First-principles data

Within r²SCAN+rVV10, ScSbSe2 (space group P21/m) is found to have a theoretical band gap of 0.77 eV.